Calculated properties

At the DFT-PBEsol level, the Ca-Ni-Rh compound Ca<sub>2</sub>Ni<sub>2</sub>Rh (Immm, no. 71) shows a ρ<sub>ph</sub>(300 K) along the most conductive axis of 9.22 μΩ·cm, a ratio of the resistivity along the least conductive direction to that along the most conductive of 5.12, a resistivity due to phonon scattering at 77 K, calculated with Ziman's formula of 2.10 μΩ·cm, a relative temperature coefficient of the electron-phonon resistivity, d(ln ρ)/dT, at 300 K of 0.362 % per K, a Drude relaxation time at 300 K of 31.0 fs and a Drude plasma frequency ω<sub>p</sub> from PBEsol of 3.42 eV.